Computed values

Sn4TeSSe2 [P4/mmm, #123], 1 + 1 superlattice; DFT (PBE); lattice parameter c: 12.17 Å